{"compound": "Bi2P2Se3", "space_group": "R-3m", "method": "PET-MAD-S 1.6 (machine-learned potential)", "remark": "doubtful: it relaxed to a cell whose proportions differ from the given one's by over 8%; without LO-TO splitting", "highest zone-center phonon frequency [cm⁻¹]": 323}
{"compound": "ZnHgCd₃Te₅", "space_group": "#8", "method": "PBEsol", "remark": "without LO-TO splitting", "highest zone-center phonon frequency [cm⁻¹]": 174}
{"compound": "SnPt3S2Se6", "system": "sheet, -0.8% uniaxial strain along a shortest lattice vector", "method": "RPBE", "electron affinity [eV]": 4.32}
{"compound": "MnCuAs", "space_group": "#25", "method": "r²SCAN", "net magnetic moment [μB per atom]": 1.14}